Computed values

[DFT-r2SCAN] InZn4Sr2Ge3 [P-4m2]: theoretical energy gap = 0.0 eV
[DFT-HSE06] ZnRb2Ge [Cmcm]: theoretical energy gap = 0.8 eV
[DFT-HSE06] BiAu2Cs4Sb [Amm2]: theoretical energy gap = 1.6 eV
[DFT-r2SCAN] Zr6CoS2 [Pnnm]: theoretical energy gap = 0.0 eV
[DFT-r2SCAN] Ir5WZr6 [Immm]: theoretical energy gap = 0.0 eV
[DFT-HSE06] RhS2O6F2 [P-1]: theoretical energy gap = 3.4 eV
[DFT-r2SCAN] WTa [P4/nmm]: theoretical energy gap = 0.0 eV
[DFT-HSE06] V2CoTe6 [C2/m]: theoretical energy gap = 0.0 eV
[DFT-HSE06] CeSrO2I [Cmcm]: theoretical energy gap = 2.4 eV
[DFT-r2SCAN] BiY6P2S3 [C2/m]: theoretical energy gap = 0.0 eV
[DFT-HSE06] Cs3AcAs2O8 [P-3m1]: theoretical energy gap = 5.6 eV
[DFT-HSE06] PaPtRbTe3 [Cmcm]: theoretical energy gap = 0.9 eV
[DFT-HSE06] Pb2EuAtF5 [P4/nmm]: theoretical energy gap = 1.5 eV
[r2SCAN+rVV10] Ce2LaK3S6 [C2/m]: theoretical energy gap = 0.8 eV
[DFT-HSE06] Ag2Ca6P [P21/c]: theoretical energy gap = 0.0 eV
[DFT-HSE06] EuCl2·2H2O [C2/c]: theoretical energy gap = 3.5 eV